Simulation summary

optB88-vdW run on intermetallic HfTaAu [P4/nmm, tetragonal], (100) face, 6.9 Å thick film (remark: doubtful: it includes the strain energy of another functional's geometry) finished: surface energy = 2.35 J/m²
r2SCAN run on ZnAl5S8 (zinc aluminum sulfide) [I-4m2, tetragonal], neutral Al vacancy (V_Al) (4-fold site), simulation box of 28 atoms finished: average outward relaxation of the first-neighbor shell around the defect = 0.079 Å, greatest distance moved by any host atom = 0.086 Å
PET-OMAD-S (machine-learned potential) run on Ta2O5 (tantalum oxide) [Cmmm, orthorhombic], neutral O self-interstitial (O_i), 28-atom host supercell, Ta-rich regime finished: defect formation enthalpy ΔH_f = 4.69 eV
HSE06 run on As1 Ir1 Te1 [P2_1/c, monoclinic], neutral As on the Te site (As_Te), simulation box of 24 atoms finished: computed largest energy gap near the Fermi level = 0.518 eV, computed energy gap between occupied and unoccupied states = 0.000 eV
r2SCAN run on FeNiTe, Mn substituting for Fe in a sheet, 1 in 8 finished: electronic DOS in a window of about ±0.4 eV centered on the Fermi energy = 0.622 states/eV per atom, spin polarization around the Fermi energy = -14.23 %, highest spin moment of any atom = 3.639 μB
LDA run on AuCoS2 [P63/mmc] finished: computed lowest direct bandgap = 0.622 eV
r2SCAN run on As1 Bi3 P1 Sc5 [Imm2, orthorhombic] finished: E_f = -1.12 eV atom⁻¹
PBEsol run on intermetallic Nb5VW4 [P4/mmm, tetragonal] finished: electronic DOS in a window of about ±0.2 eV centered on the Fermi energy = 0.840 states/eV per atom
HSE06 run on intermetallic CoPtZn2 [Fm-3m, cubic], (110) face, 10.4 Å thick film finished: electronic DOS in a window of about ±0.2 eV centered on the Fermi energy = 0.284 states/eV per atom, spin polarization around the Fermi energy = -16.08 %, highest spin moment of any atom = 1.956 μB
MS-PBEl run on Sc8As3PSe4 [R-3m], Cl substituting for Se (site 1 of 2), 1 in 8 (remark: doubtful: it includes the strain energy of another functional's geometry) finished: substitution energy E_sub = 0.84 eV
HSE06 run on ZrCuSn [P-6m2], (11-20) surface, 4.4 Å film (remark: doubtful: it includes the strain energy of another functional's geometry) finished: surface energy = 1.42 J/m²
r2SCAN run on IrSnSe (iridium tin selenide) [P2_1/c, monoclinic], Sn-site In (In_Sn), substituted fraction x = 1/12 finished: computed largest energy gap near the Fermi level = 0.477 eV, computed energy gap between occupied and unoccupied states = 0.000 eV
HISS run on Mo1 S1 Se3 W1, neutral Se vacancy (V_Se) (site 2 of 3) in a sheet, simulation box of 36 atoms (remark: doubtful) finished: E_vac − E_CBM = 4.36 eV
MS-B86bl run on As3 Ca6 O2 [I4/mmm, tetragonal], neutral As vacancy (V_As) (8-fold site), simulation box of 33 atoms finished: electronic DOS in a window of about ±0.4 eV centered on the Fermi energy = 0.090 states/eV per atom
HSE06 run on Pd2Te3, (10-10) film, about 11 Å thick, with S for the outermost Te finished: WF = 5.55 eV
PET-MAD-S 1.6 (machine-learned potential) run on ordered Sn0.25Ge0.75 [Pmm2, orthorhombic], (110) face, 10.6 Å slab, dangling bonds saturated with H finished: excess energy per unit surface area vs. the bulk and free H2 molecules = 0.555 J/m²